DFT results

SrCdHf₂O₆ [R3̄], (0001)-oriented surface, slab: large
functional: the study of adsorption in HSE06 (starting from r²SCAN's structures)
HSE06-calculated fluorine adsorption energy ΔE_F: 2.37 eV

BaAl₂HfO₆ [C2/c], (001)-oriented surface
functional: the study of adsorption in HSE06 (starting from r²SCAN's structures)
HSE06-calculated fluorine adsorption energy ΔE_F: 2.45 eV

Ba₃Hf₂O₇ [I4/mmm], (001)-oriented surface, slab: large
functional: the study of adsorption in HSE06 (starting from r²SCAN's structures)
HSE06-calculated fluorine adsorption energy ΔE_F: 0.93 eV

rocksalt CaO, (100)-oriented surface
functional: the study of adsorption in HSE06 (starting from r²SCAN's structures)
HSE06-calculated fluorine adsorption energy ΔE_F: 1.17 eV